1. bare rutile TiO2(110), ordered monolayer of the phosphonic acid C11H25O3P (R-PO(OH)2 → RPO3H* + H*, R = undecyl, H* on a surface anion), 3.49 molecules per nm², 2 per cell: r2SCAN+rVV10 on rev-vdW-DF2 geometries (remark: this kind of calculation missed its lab check; sensitive to the slab's thickness; such changes were mostly too negative; protons moved, so the layer isn't quite the equation's product) change in work function after coating, taken as the vacuum-level step with band bending neglected -1.43 eV
2. clean (10-10) facet of GaN, ordered monolayer of the phosphonic acid C6H7O3P (R-PO(OH)2 → RPO3H* + H*, R = phenyl, H* on a surface anion), Γ = 3.04 molecules nm⁻², 1/cell: BEEF-vdW on rev-vdW-DF2 geometries (remark: this kind of calculation missed its lab check; such changes were mostly too negative; protons moved, so the layer isn't quite the equation's product) change in work function after coating, taken as the vacuum-level step with band bending neglected 0.48 eV
3. clean Ni(111), ordered monolayer of the sulfonic acid C6H6O3S (R-SO3H → RSO3* + ½ H2, R = phenyl), Γ = 3.21 molecules nm⁻², 1/cell: optB88-vdW on rev-vdW-DF2 geometries (remark: this kind of calculation missed its lab check; such changes were mostly too negative; noisy by about 0.05 eV) ΔΦ -0.64 eV
4. bare RuAl(110), ordered monolayer of the amine C10H6F17N (R-NH2 → RNH2*, R = 1H,1H,2H,2H-perfluorodecyl), 2.66 molecules per nm², 1 per cell: BEEF-vdW on rev-vdW-DF2 geometries (remark: this kind of calculation missed its lab check; r2SCAN+rVV10's magnetism here may be an artefact; such changes were mostly too negative) ΔΦ -0.99 eV
5. bare monoclinic ZrO2(001) substrate, ordered monolayer of the sulfonic acid C10H5F17O3S (R-SO3H → RSO3* + H*, R = 1H,1H,2H,2H-perfluorodecyl, H* on a surface anion), Γ = 1.86 molecules nm⁻², 1/cell: BEEF-vdW on rev-vdW-DF2 geometries (remark: this kind of calculation missed its lab check; such changes were mostly too negative; the surface may rebuild to a lower form; includes a rearrangement of the surface) change in work function after coating, taken as the vacuum-level step with band bending neglected -0.26 eV
6. adsorbate-free rutile-type GeO2(110), ordered monolayer of the thiol C6H6S (R-SH → RS* + H*, R = phenyl, H* on a surface anion), Γ = 3.74 molecules nm⁻², 2/cell: optB88-vdW on rev-vdW-DF2 geometries (remark: this kind of calculation missed its lab check; sensitive to the slab's thickness; such changes were mostly too negative) change in work function after coating, taken as the vacuum-level step with band bending neglected -1.91 eV
7. clean (110) facet of NiAl, ordered monolayer of the carboxylic acid C12H25NO2 (R-COOH → RCOO* + ½ H2, R = 11-aminoundecyl), Γ = 4.33 molecules nm⁻², 1/cell: optB88-vdW on rev-vdW-DF2 geometries (remark: this kind of calculation missed its lab check; such changes were mostly too negative; noisy by about 0.05 eV) ΔΦ -2.56 eV
8. bare tetragonal SrTiO3(001), SrO-ended, ordered monolayer of C6H6O (R-OH → RO* + H*, R = phenyl, H* on a surface anion), Γ = 2.2 molecules nm⁻², 2/cell: r2SCAN+rVV10 on rev-vdW-DF2 geometries (remark: this kind of calculation missed its lab check; such changes were mostly too negative) change in work function after coating, taken as the vacuum-level step with band bending neglected 1.83 eV
9. bare WC(0001), ending in W, ordered monolayer of the carboxylic acid C5H10O2 (R-COOH → RCOO* + ½ H2, R = butyl), Γ = 3.9 molecules nm⁻², 2/cell: r2SCAN+rVV10 on rev-vdW-DF2 geometries (remark: this kind of calculation missed its lab check; such changes were mostly too negative; a carboxylate has bent over, and binds through its carbon too) ΔΦ -1.41 eV
10. clean Re(0001), ordered monolayer of the thiol C18H38S (R-SH → RS* + ½ H2, R = octadecyl), Γ = 3.81 molecules nm⁻², 1/cell: optB88-vdW on rev-vdW-DF2 geometries (remark: this kind of calculation missed its lab check; such changes were mostly too negative; noisy by about 0.05 eV) ΔΦ -1.84 eV
11. bare Pt(111), ordered monolayer of the phosphonic acid C12H27O3P (R-PO(OH)2 → RPO3H* + ½ H2, R = dodecyl), 4.28 molecules per nm², 2 per cell: r2SCAN+rVV10 on rev-vdW-DF2 geometries (remark: this kind of calculation missed its lab check; such changes were mostly too negative) ΔΦ -2.14 eV
12. bare Rh(111), ordered monolayer of the phosphonic acid C8H19O3P (R-PO(OH)2 → RPO3* + H2, R = octyl), 3.22 molecules per nm², 1 per cell: BEEF-vdW on rev-vdW-DF2 geometries (remark: this kind of calculation missed its lab check; such changes were mostly too negative) ΔΦ -0.61 eV